Computed values

Sr₂BiSbV₂O₁₀ (space group P1) | HSE06 | avg. distance from Sb to its 5 NNs 2.218 Å